Computed values

Q: What does r²SCAN give for ScRhGa (P6̄2m)?
A: The real part of the relative permittivity at 633 nm is 2.0 and the imaginary part of the dielectric function at 633 nm is 12.

Task: estimate the r²SCAN result for YScZn (I4mm).
Answer: real part of the relative permittivity at 633 nm -0.01 and imaginary part of the dielectric function at 633 nm 16

Q: What does r²SCAN give for Y₂Pt₃GaAl₄ (P4̄m2)?
A: The real part of the relative permittivity at 633 nm is -10 and the imaginary part of the dielectric function at 633 nm is 14.

Q: What does r²SCAN give for MnNi₂Zn₂ (C2/m)?
A: The real part of the relative permittivity at 633 nm is -2.5 and the imaginary part of the dielectric function at 633 nm is 18.

Task: estimate the r²SCAN result for Zr₂TiRu₅B₂ (P4/mbm).
Answer: real part of the relative permittivity at 633 nm 19 and imaginary part of the dielectric function at 633 nm 24

Q: What does r²SCAN give for Y₃RhPt₂Ga₂Sn (Amm2)?
A: The real part of the relative permittivity at 633 nm is 8.9 and the imaginary part of the dielectric function at 633 nm is 16.

Q: What does r²SCAN give for HfPtZn₂ (Cmcm)?
A: The real part of the relative permittivity at 633 nm is -2.0 and the imaginary part of the dielectric function at 633 nm is 15.

Task: estimate the r2SCAN+rVV10 result for BaCu₂Sb₃ (I4/mmm).
Answer: real part of the relative permittivity at 633 nm -2.0 and imaginary part of the dielectric function at 633 nm 16